We ran transition-state theory on rev-vdW-DF2//r2SCAN+rVV10 on the reaction Cl* + H* → HCl(g) (recombinative desorption; both atoms leave one Si atom) with both atoms from the first of two neighbouring top atoms that aren't dimerised (SiH-Cl and SiH-H) on otherwise H-covered Si(001)-2×1 under −3.0% in-plane strain (lateral cell area of 2.22 nm²) (remark: r2SCAN+rVV10 missed its lab check on barriers) and found that its log10 of the rate constant in s⁻¹ at 400 °C is -2.9, its log10 of the rate constant in s⁻¹ at 600 °C is 1.0, its log10 of the rate constant in s⁻¹ at 800 °C is 3.4 and its log10 of the rate constant in s⁻¹ at 1000 °C is 5.1.
When the etch step (*NH)(*O)2SiF + HF(g) + NH3(g) → (*NH)(*O)SiF2 + *OH + NH3(g) (HF breaking the Si-O back bond, with NH3 as the proton's relay; NH in place of one of the site's O neighbours) on hydroxylated α-cristobalite SiO2(101) (4.9 OH/nm², single silanols) (1.63 nm² slab model) is calculated with transition-state theory on r2SCAN+rVV10 (remark: this method missed its lab check on barriers; a barrierless path may exist; a lower adsorbed state, with the proton already passed, may exist; the products lie above the transition state; the saddle may be that of another motion), the decadic logarithm of the barrier-crossing rate constant in s⁻¹ from the adsorbed state at 25 °C is -6.9, the decadic logarithm of the barrier-crossing rate constant in s⁻¹ from the adsorbed state at 250 °C is 1.4 and the decadic logarithm of the barrier-crossing rate constant in s⁻¹ from the adsorbed state at 600 °C is 5.8.
We ran transition-state theory on HSE06-D3(BJ)//r2SCAN+rVV10 on the reaction N-H* + Sn(NMe2)4 → N-Sn(NMe2)3* + HNMe2 (first ligand exchange) on β-Si3N4 (0001) surface with NH2 and NH densities of 6.0 and 6.0 nm⁻², respectively (lateral cell area of 1.50 nm²) (remark: r2SCAN+rVV10 missed its lab check on barriers; a higher saddle may lie on the way) and found that its log k (base 10, s⁻¹) referenced to the adsorbed state, T = 100 °C is -0.6, its log k (base 10, s⁻¹) referenced to the adsorbed state, T = 200 °C is 2.3, its log k (base 10, s⁻¹) referenced to the adsorbed state, T = 300 °C is 4.1 and its log k (base 10, s⁻¹) referenced to the adsorbed state, T = 400 °C is 5.4.
When the reaction O-H* + (O)2MoCl3* → (O)3MoCl2* + HCl (later ligand exchange; following O-H* + MoCl5 → O-MoCl4* + HCl and then O-H* + O-MoCl4* → (O)2MoCl3* + HCl; the grafted Mo is bonded to two O and one OH of the surface) on hydroxylated α-Al2O3(0001), with 15.3 bridging OH per nm² (1.37 nm² cell) is calculated with transition-state theory on HSE06-D3(BJ)//r2SCAN+rVV10 (remark: r2SCAN+rVV10 missed its lab check on barriers; a higher saddle may lie on the way; the products lie above the transition state), the log10[k(100 °C)/s⁻¹], starting from an intermediate is 6.3, the log10[k(200 °C)/s⁻¹], starting from an intermediate is 7.8, the log10[k(300 °C)/s⁻¹], starting from an intermediate is 8.8 and the log10[k(400 °C)/s⁻¹], starting from an intermediate is 9.5.
We ran transition-state theory on r2SCAN+rVV10 on the reaction SiH2Cl2(g) → SiHCl2* + H* (dissociative adsorption) at the two atoms of one dimer (bare Si and bare Si) on clean (2×1)-reconstructed Si0.75Ge0.25(001) (lateral cell area of 2.41 nm²) (remark: this method missed its lab check on barriers; one random arrangement of the alloy) and found that its log k (base 10, s⁻¹) referenced to the adsorbed state, T = 800 °C is 10.6 and its log k (base 10, s⁻¹) referenced to the adsorbed state, T = 1000 °C is 10.7.
When the reaction NH2* → NH* + H* (decomposition of an adsorbed fragment; the group's H moves to a surface C atom that is two bonds from its site) at two neighbouring atoms of a step's edge (C-NH2 and bare C) on 4H-polytype SiC, (0001) surface with bilayer steps, remaining dangling bonds terminated by H (lateral cell area of 2.62 nm²) is calculated with transition-state theory on RPBE//r2SCAN+rVV10 (remark: r2SCAN+rVV10 missed its lab check on barriers; the reference surface relaxed to a lower form), the log10 of the rate constant in s⁻¹ at 1100 °C is 9.5, the log10 of the rate constant in s⁻¹ at 1350 °C is 10.0 and the log10 of the rate constant in s⁻¹ at 1600 °C is 10.4.
When the reaction AsH3(g) → AsH2* + H* (dissociative adsorption) at two neighbouring rebonded atoms at a step's foot (bare Ge and bare Ge) on otherwise hydrogen-terminated Si(001) 2x1 surface with rebonded SB-type steps (lateral cell area of 4.73 nm²) is calculated with transition-state theory on HSE06-D3(BJ)//r2SCAN+rVV10 (remark: r2SCAN+rVV10 missed its lab check on barriers), the log k (base 10, s⁻¹) referenced to the adsorbed state, T = 400 °C is 11.5, the log k (base 10, s⁻¹) referenced to the adsorbed state, T = 600 °C is 11.6, the log k (base 10, s⁻¹) referenced to the adsorbed state, T = 800 °C is 11.7 and the log k (base 10, s⁻¹) referenced to the adsorbed state, T = 1000 °C is 11.7.
We ran transition-state theory on HSE06-D3(BJ)//r2SCAN+rVV10 with a ωB97M-V cluster correction on the etch step (*Ge)3GeH + HF(g) + HF(g) → (*Ge)3GeF + HF(g) + H2(g) (HF replacing H, with a second HF as the proton's relay) on Ge(111), with one H on each top Ge atom (1.25 nm² cell) (remark: r2SCAN+rVV10 missed its lab check on barriers) and found that its decadic logarithm of the barrier-crossing rate constant in s⁻¹ from the adsorbed state at 25 °C is -11.1, its decadic logarithm of the barrier-crossing rate constant in s⁻¹ from the adsorbed state at 250 °C is -1.3 and its decadic logarithm of the barrier-crossing rate constant in s⁻¹ from the adsorbed state at 600 °C is 3.8.
We ran transition-state theory on r2SCAN+rVV10 on the etch step *WCl3 + *Cl → WCl4(g) (the W is an adatom, and takes Cl from the terrace) on W(110) with a terrace Cl coverage of 5.3 nm⁻² (A = 1.13 nm² per surface cell) (remark: not checked against measurements; the products lie above the transition state) and found that its common logarithm of k in s⁻¹ from the starting state of the path, 25 °C is 1.1, its common logarithm of k in s⁻¹ from the starting state of the path, 250 °C is 6.0 and its common logarithm of k in s⁻¹ from the starting state of the path, 600 °C is 8.6.
We ran transition-state theory on ωB97M-V//r2SCAN+rVV10 on the ligand transfer F* + Hhfac → hfac* + HF, which hands hfac to a top Al atom (originally bonded to 6 F) on six-coordinate site of α-AlF3(01-12) (A = 1.92 nm² per surface cell) (remark: r2SCAN+rVV10 missed its lab check on barriers) and found that its common logarithm of the elementary-step rate constant in s⁻¹ at 150 °C, referenced to the adsorbed state is -2.9, its common logarithm of the elementary-step rate constant in s⁻¹ at 250 °C, referenced to the adsorbed state is 0.2 and its common logarithm of the elementary-step rate constant in s⁻¹ at 350 °C, referenced to the adsorbed state is 2.4.
We ran transition-state theory on ωB97M-V//r2SCAN+rVV10 on the reaction NH3(g) + H* → NH2* + H2(g) (exchange with a surface group; the molecule's H atom bonds to the surface group's H atom, and the rest of the molecule stays on the surface) at a surface Al atom on H-covered AlN(0001) (H on three top atoms in four, 1.00 nm² cell) (remark: not checked against measurements) and found that its log k (base 10, s⁻¹) referenced to the adsorbed state, T = 1100 °C is 8.0, its log k (base 10, s⁻¹) referenced to the adsorbed state, T = 1350 °C is 8.9 and its log k (base 10, s⁻¹) referenced to the adsorbed state, T = 1600 °C is 9.5.
When the etch step *IrBr2 + *Br → IrBr3(g) (the Ir is an adatom, and takes Br from the terrace) on Ir(111) with a terrace Br coverage of 3.9 nm⁻² (A = 1.02 nm² per surface cell) is calculated with transition-state theory on rev-vdW-DF2//r2SCAN+rVV10 (remark: not checked against measurements; a higher saddle may lie on the way; the products lie above the transition state; the saddle may be that of another motion), the log10 of the rate constant for crossing the barrier (in s⁻¹) at 25 °C is 10.0, the log10 of the rate constant for crossing the barrier (in s⁻¹) at 250 °C is 11.0 and the log10 of the rate constant for crossing the barrier (in s⁻¹) at 600 °C is 11.5.
We ran transition-state theory on rev-vdW-DF2//r2SCAN+rVV10 on the etch step *RuF4 + *F → RuF5(g) (the Ru is an adatom, and takes F from the terrace) on Ru(0001) with 8.9 F per nm² on its terrace (1.01 nm² cell) (remark: not checked against measurements; its electronic state is in doubt; the products lie above the transition state) and found that its common logarithm of k in s⁻¹ from the starting state of the path, 25 °C is 5.2, its common logarithm of k in s⁻¹ from the starting state of the path, 250 °C is 8.7 and its common logarithm of k in s⁻¹ from the starting state of the path, 600 °C is 10.5.
We ran transition-state theory on r2SCAN+rVV10 on the etch step *MoOCl3 + *Cl → MoOCl4(g) (the Mo is an adatom, and takes Cl from the terrace) on Mo(110) with a terrace Cl coverage of 5.4 nm⁻² (A = 1.12 nm² per surface cell) (remark: not checked against measurements; the products lie above the transition state; the saddle may be that of another motion) and found that its log10 of the rate constant for crossing the barrier (in s⁻¹) at 25 °C is -2.6, its log10 of the rate constant for crossing the barrier (in s⁻¹) at 250 °C is 3.9 and its log10 of the rate constant for crossing the barrier (in s⁻¹) at 600 °C is 7.3.